Computed values

* Hf-Ni-Ru compound Hf3NiRu2 (space group No. 123): DFT-r2SCAN average Bader charge of Hf 1.52 e, average Bader charge of Ni -1.31 e, average Bader charge of Ru -1.62 e
* Y-Co-Sn compound Y4CoSn (space group No. 15): DFT-r2SCAN average Bader charge of Y 1.19 e, average Bader charge of Co -2.41 e, average Bader charge of Sn -2.35 e
* Na2CaPbO4 (space group P2/m): DFT-r2SCAN average Bader charge of Na 0.87 e, average Bader charge of Ca 1.55 e, average Bader charge of Pb 1.97 e, average Bader charge of O -1.31 e
* Sm-Ru-Sn compound Sm2Ru3Sn5 (space group No. 217): DFT-r2SCAN average Bader charge of Sm 1.46 e, average Bader charge of Ru -0.91 e, average Bader charge of Sn -0.04 e
* KMgPaTe3 (space group P21/m): r2SCAN+rVV10 average Bader charge of K 0.81 e, average Bader charge of Mg 1.59 e, average Bader charge of Pa 1.57 e, average Bader charge of Te -1.33 e
* C28H18Cl6 (space group No. 2): r2SCAN+rVV10 average Bader charge of C 0.01 e, average Bader charge of H 0.07 e, average Bader charge of Cl -0.25 e
* silver zirconium bromide (Ag3ZrBr8) (space group No. 166): r2SCAN+rVV10 average Bader charge of Ag 0.58 e, average Bader charge of Zr 2.27 e, average Bader charge of Br -0.50 e
* Ti-Rh-Zn compound Ti4Rh3Zn (space group No. 123): DFT-r2SCAN average Bader charge of Ti 1.33 e, average Bader charge of Rh -1.44 e, average Bader charge of Zn -1.00 e